1. Cd3S2Te (P3m1, trigonal): PET-OMat-S+D3(BJ) (machine-learned potential) average lattice thermal conductivity at 300 K 2.293 W/mK, κ_ph(300 K) perpendicular to the c axis 2.647 W/mK, c-axis κ_lat at 300 K 1.587 W/mK, mean κ_lat of the monoisotopic crystal at T = 300 K 2.327 W/mK
2. CuNbNi6 (Cmmm, orthorhombic), biaxially strained by -3% in the (001) plane: PET-OMAD-S (machine-learned potential) frequency of the lowest Γ-point optical mode (negative values denote imaginary frequencies) 121.9 cm⁻¹
3. Ga2NiRh3 (P-3m1, trigonal), +2.25% shear, axes [0001] and [11-20]: PET-OMat-S (machine-learned potential) energy difference ΔE with respect to the unstrained lattice 1.510 meV/atom, shear stress σ_s 1.585 GPa
4. L12 Rh3Ta, +2.4% strain along the [001] axis, no transverse cell relaxation: r2SCAN meta-GGA (remark: without LO-TO splitting) highest phonon wavenumber at q = 0 (without LO–TO splitting) 218 cm⁻¹
5. CdGa4P4Se (R3m, rhombohedral): PET-OMAD-S (machine-learned potential) mean atomic volume 21 Å^3/atom
6. Ta2NbPt (Fm-3m): DFT (PBEsol) mean atomic volume 17 Å^3/atom
7. Al2CuPt (Cmmm, orthorhombic), lattice parameters set to IrPtAl2 values: r2SCAN meta-GGA mean NN distance 2.640 Å, ⟨d⟩ from the Cu site to its 12 NNs 2.719 Å
8. LiNaO4Te (I-4, tetragonal), +2.4% strain along the [110] axis, no transverse cell relaxation: DFT (PBEsol) frequency of the lowest Γ-point optical mode (negative values denote imaginary frequencies) 133.5 cm⁻¹
9. GaNi2Zn (Fm-3m, cubic): MACE-MPA-0 (machine-learned potential) (remark: without LO-TO splitting) highest phonon wavenumber at q = 0 (without LO–TO splitting) 204 cm⁻¹
10. RbNaZnO2 (C2/c), on the lattice of KNaZnO2: SevenNet-0 (machine-learned potential) frequency of the lowest Γ-point optical mode (negative values denote imaginary frequencies) 57.17 cm⁻¹
11. Fe2Al (P-3m1): DFT-LDA magnetization M 1.4 Bohr magnetons per atom
12. CCd2Sc2 (R-3m, rhombohedral): PET-OMat-S (machine-learned potential) bulk modulus K 60 GPa
13. CsBC (P-6m2): PET-OMAD-S (machine-learned potential) (remark: without LO-TO splitting) highest phonon wavenumber at q = 0 (without LO–TO splitting) 745 cm⁻¹
14. AsGa2InP2 (Imm2, orthorhombic): r2SCAN meta-GGA (remark: without LO-TO splitting) highest phonon wavenumber at q = 0 (without LO–TO splitting) 368 cm⁻¹
15. AgCdCuSnTe4 (I-4, tetragonal), lattice parameters set to AgCuZnSnTe4 values: r2SCAN meta-GGA mean NN distance 2.617 Å, ⟨d⟩ from the Cd site to its 4 NNs 2.801 Å
16. LaSi3 (Pmmn, orthorhombic): HSE06 hybrid DFT (remark: without LO-TO splitting) highest phonon wavenumber at q = 0 (without LO–TO splitting) 317 cm⁻¹
17. Ga2LaPt2Sc (P-3m1, trigonal): PET-MAD-S 1.6 (machine-learned potential) c44 20.60 GPa, Poisson's ratio (Hill) 0.355, longitudinal wave velocity of the polycrystalline aggregate 3.668 km/s, S-wave velocity of the polycrystalline material 1.740 km/s, Debye temperature (elastic) 215.2 K
18. MgN2Sn (I41/amd, tetragonal): r2SCAN meta-GGA frequency of the lowest Γ-point optical mode (negative values denote imaginary frequencies) 162.0 cm⁻¹
19. CuSbZn (Cmcm, orthorhombic): DFT-LDA mean atomic volume 18 Å^3/atom
20. Cd2Cs4S3Se (Cm, monoclinic): HSE06 hybrid DFT mean atomic volume 36 Å^3/atom
21. CaLa2Ga3 (P4/mmm): HSE06 hybrid DFT c33 73.77 GPa, c44 38.00 GPa, Poisson's ratio (Hill) 0.245, longitudinal wave velocity of the polycrystalline aggregate 3.958 km/s, S-wave velocity of the polycrystalline material 2.302 km/s, Debye temperature (elastic) 256.0 K
22. GaInTi6 (P-6m2, hexagonal): HSE06 hybrid DFT formation energy per atom -0.2 eV/atom
23. Nb5Ni (Cmmm): DFT (PBEsol) (remark: without LO-TO splitting) highest phonon wavenumber at q = 0 (without LO–TO splitting) 254 cm⁻¹
24. RbZnGaBr6 (P312): vdW-DF3-opt2 mean atomic volume 32 Å^3/atom
25. BaMgO2 (Pnma, orthorhombic): DFT (PBEsol) mean atomic volume 15 Å^3/atom
26. CTiV2 (Cmcm, orthorhombic): SevenNet-l3i5 (machine-learned potential) (remark: doubtful: it relaxed to a cell whose proportions differ from the given one's by over 8%) frequency of the lowest Γ-point optical mode (negative values denote imaginary frequencies) 149.4 cm⁻¹
27. GaGe2Mn2Zn (Cmcm, orthorhombic): AM05 calculated energy band gap 0.0 eV
28. CuTi4Zn (P4/mmm, tetragonal): r2SCAN meta-GGA cell parameter a 2.952 Å, lattice parameter c 10.77 Å, ρ_calc 5.671 g/cm^3, mean NN distance 2.722 Å
29. HfN4VZr2 (P3m1, trigonal): DFT (PBEsol) bulk modulus K 275 GPa
30. Ta3W5 (Im-3m, cubic): vdW-DF2 frequency of the lowest Γ-point optical mode (negative values denote imaginary frequencies) 129.4 cm⁻¹
31. O2Os (P42/mnm, tetragonal), +5.4% shear, axes [110] and [001]: r2SCAN-L average DOS within approximately ±0.2 eV of the Fermi level 0.472 states/eV per atom, energy difference ΔE with respect to the unstrained lattice 10.37 meV/atom, shear stress σ_s 5.613 GPa
32. AcCuOTe (P4/nmm, tetragonal), biaxially strained by -1% in the (001) plane: DFT (PBEsol) (remark: without LO-TO splitting) highest phonon wavenumber at q = 0 (without LO–TO splitting) 404 cm⁻¹